Simulation summary

formula & system & method & ²³Na nuclear quadrupole coupling constant [MHz] & quadrupolar asymmetry parameter η$_Q$ & N↑ − N↓ in the atom's Voronoi cell [electrons] & N$_s$↑ − N$_s$↓ in the atom's PAW sphere [electrons] & p-projected spin magnetization within the atom's PAW sphere [electrons] \\
\hline
GaAs & substitutional Na on the Ga site (Na$_{Ga}$), charge -1, spin 1/2, about C3v symmetry, nucleus: Na with 4 As at 2.65 to 2.68 Å, part of the defect, 2.68 Å from the atom with the most spin & HSE06 hybrid DFT & 1.38 & 0.00 & 0.070 & 0.002 & 0.010 \\